First-principles data

Formula  System  Theory  Remark  Result
(110) face of bare tungsten  ordered monolayer of the thiol C6HF5S (R-SH → RS* + ½ H2, R = pentafluorophenyl), 2.83 molecules per nm², 1 per cell  optB88-vdW on rev-vdW-DF2 geometries  this kind of calculation missed its lab check; such changes were mostly too negative; noisy by about 0.05 eV; a packing with broken molecules is lower, so the layer may not last  ΔWF upon coating -0.06 eV
bare monoclinic ZrO2(001)  ordered monolayer of the carboxylic acid C19H38O2 (R-COOH → RCOO* + H*, R = octadecyl, H* on a surface anion), 2.48 molecules per nm², 2 per cell  optB88-vdW on rev-vdW-DF2 geometries  this kind of calculation missed its lab check; such changes were mostly too negative; the surface may rebuild to a lower form; includes a rearrangement of the surface  surface-dipole contribution to the work function change on coating (vacuum-level step, no band bending) -1.26 eV
bare tetragonal SrTiO3(001), SrO-ended  ordered monolayer of the carboxylic acid C19H38O2 (R-COOH → RCOO* + H*, R = octadecyl, H* on a surface anion), 3.3 molecules per nm², 1 per cell  optB88-vdW on rev-vdW-DF2 geometries  this kind of calculation missed its lab check; such changes were mostly too negative  surface-dipole contribution to the work function change on coating (vacuum-level step, no band bending) 1.52 eV
(110) face of bare tantalum  ordered monolayer of the phosphonic acid C12H11O3P (R-PO(OH)2 → RPO3H* + ½ H2, R = biphenyl-4-yl), 3.72 molecules per nm², 2 per cell  optB88-vdW on rev-vdW-DF2 geometries  this kind of calculation missed its lab check; such changes were mostly too negative; noisy by about 0.05 eV  ΔWF upon coating -2.31 eV
(111) face of bare iridium  ordered monolayer of the carboxylic acid C12H25NO2 (R-COOH → RCOO* + ½ H2, R = 11-aminoundecyl), 5.24 molecules per nm², 1 per cell  BEEF-vdW on rev-vdW-DF2 geometries  this kind of calculation missed its lab check; such changes were mostly too negative  ΔWF upon coating -2.99 eV
uncoated MgO(100) substrate  ordered monolayer of the carboxylic acid C9H18O2 (R-COOH → RCOO* + H*, R = octyl, H* on a surface anion), 4.55 molecules per nm², 2 per cell  rev-vdW-DF2  this kind of calculation missed its lab check; such changes were mostly too negative  surface-dipole contribution to the work function change on coating (vacuum-level step, no band bending) 0.98 eV
bare AlN(10-10)  ordered monolayer of the carboxylic acid C8H8O2 (R-COOH → RCOO* + H*, R = benzyl, H* on a surface anion), 4.32 molecules per nm², 2 per cell  rev-vdW-DF2  this kind of calculation missed its lab check; such changes were mostly too negative  surface-dipole contribution to the work function change on coating (vacuum-level step, no band bending) -0.78 eV
(111) face of bare platinum  ordered monolayer of the phosphonic acid C10H6F17O3P (R-PO(OH)2 → RPO3H* + ½ H2, R = 1H,1H,2H,2H-perfluorodecyl), 2.5 molecules per nm², 1 per cell  BEEF-vdW on rev-vdW-DF2 geometries  this kind of calculation missed its lab check; such changes were mostly too negative  ΔWF upon coating 0.02 eV
(111) face of bare aluminum  ordered monolayer of C6H6O (R-OH → RO* + ½ H2, R = phenyl), 4.15 molecules per nm², 2 per cell  optB88-vdW on rev-vdW-DF2 geometries  this kind of calculation missed its lab check; such changes were mostly too negative; noisy by about 0.05 eV; a thicker slab binds a little more weakly  ΔWF upon coating -0.22 eV
clean rutile TiO2(110) slab  ordered monolayer of the alcohol C10H5F17O (R-OH → RO* + H*, R = 1H,1H,2H,2H-perfluorodecyl, H* on a surface anion), 2.09 molecules per nm², 2 per cell  r2SCAN+rVV10 on rev-vdW-DF2 geometries  this kind of calculation missed its lab check; sensitive to the slab's thickness; such changes were mostly too negative  surface-dipole contribution to the work function change on coating (vacuum-level step, no band bending) -0.72 eV
(111) face of bare rhodium  ordered monolayer of the phosphonic acid C8H19O3P (R-PO(OH)2 → RPO3H* + ½ H2, R = octyl), 3.22 molecules per nm², 1 per cell  BEEF-vdW on rev-vdW-DF2 geometries  this kind of calculation missed its lab check; such changes were mostly too negative  ΔWF upon coating -1.25 eV
bare Ni(111)  ordered monolayer of the alkyne C12H5F17 (R-C≡CH → RCC* + ½ H2, R = 1H,1H,2H,2H-perfluorodecyl), 2.4 molecules per nm², 1 per cell  r2SCAN+rVV10 on rev-vdW-DF2 geometries  this kind of calculation missed its lab check; such changes were mostly too negative  ΔWF upon coating -0.70 eV
bare TiC(100)  ordered monolayer of the phosphonic acid C8H19O3P (R-PO(OH)2 → RPO3H* + ½ H2, R = octyl), 4.29 molecules per nm², 2 per cell  optB88-vdW on rev-vdW-DF2 geometries  this kind of calculation missed its lab check; such changes were mostly too negative; noisy by about 0.05 eV  ΔWF upon coating -0.19 eV
Ta-terminated (0001) face of θ-TaN  ordered monolayer of the carboxylic acid C5H10O2 (R-COOH → RCOO* + ½ H2, R = butyl), 3.84 molecules per nm², 2 per cell  optB88-vdW on rev-vdW-DF2 geometries  this kind of calculation missed its lab check; such changes were mostly too negative; noisy by about 0.05 eV; a carboxylate has bent over, and binds through its carbon too  ΔWF upon coating -2.22 eV
bare wurtzite ZnO(10-10)  ordered monolayer of the thiol C11H24S (R-SH → RS* + H*, R = undecyl, H* on a surface anion), 2.98 molecules per nm², 1 per cell  BEEF-vdW on rev-vdW-DF2 geometries  this kind of calculation missed its lab check; such changes were mostly too negative  surface-dipole contribution to the work function change on coating (vacuum-level step, no band bending) -1.07 eV
(110) face of bare copper  ordered monolayer of the carboxylic acid C11H5F17O2 (R-COOH → RCOO* + ½ H2, R = 1H,1H,2H,2H-perfluorodecyl), 3.72 molecules per nm², 2 per cell  BEEF-vdW on rev-vdW-DF2 geometries  this kind of calculation missed its lab check; such changes were mostly too negative; a thicker slab binds a little more weakly  ΔWF upon coating 1.57 eV